Computed values

[r2SCAN] Ta3Ge (P4/nmm, tetragonal): magnetization M = 0.00 Bohr magnetons per atom
[r²SCAN+rVV10] CsPrTeBr2 (Pnma, orthorhombic), (101) facet, against: GaAs (remark: 4f levels left out): ionization potential (semilocal DFT) = 5.32 eV, electron affinity (semilocal DFT) = 3.09 eV